Computed values

Compound & Symmetry & Functional & K0 [GPa] \\
\hline
scandium nickel germanide (Sc5Ni4Ge6) & Immm & r2SCAN+rVV10 & 125 \\
ThAu2In & Fm-3m & r2SCAN+rVV10 & 117 \\
yttrium iron gallium oxide (Y3Fe2Ga3O12) & Ia-3d & r2SCAN+U & 172 \\
In4Mg8CuLi3S16 & Cm & r2SCAN & 52 \\